Simulation summary

| Formula | Space group | Case | Functional | Remark | Result |
|---|---|---|---|---|---|
| Bi₃SbTe₆ | R3m | - | SevenNet-0+D3(BJ) (machine-learned potential) | - | average volume per atom 33.0 A^3/atom |
| Pb₂SnTiO₆ | P4mm | -1.5% biaxial strain in the (001) plane | PET-OMat-S (machine-learned potential) | - | average volume per atom 14.2 A^3/atom |
| ordered PtS₀.₅Se₁.₅ | - | isolated sheet | r2SCAN meta-GGA | doubtful | E_vac − E_CBM 4.29 eV |
| Cd₄ZnHgTe₆ | Pm | - | DFT (PBEsol) | - | average volume per atom 33.3 A^3/atom |